First-principles data

compound & space group & theory & remark & relative energy E$_{rel}$ (reference: P42/m structure) [meV atom⁻¹] \\
\hline
platinum(II) oxide & F-43m, no. 216 & DFT-LDA & doubtful: it includes the strain energy of another functional's geometry & 877.6 \\